orthorhombic AgCl3Na2 in Immm, +2% equibiaxial strain in (001); HSE06; lattice constant a 4.081 Å; lattice constant b 5.743 Å; lattice constant c 11.71 Å; density 3.148 g/cm³; mean distance to the nearest neighbour 2.812 Å; shortest distance from Cl to its first shell of neighbours 2.809 Å
Nb2MoO8 in P1, +1.6% biaxial strain in the (001) plane; r2SCAN; lattice constant a 3.916 Å; lattice constant b 4.046 Å; lattice constant c 10.17 Å; density 4.304 g/cm³; mean distance to the nearest neighbour 1.823 Å; shortest distance from O to its first shell of neighbours 1.715 Å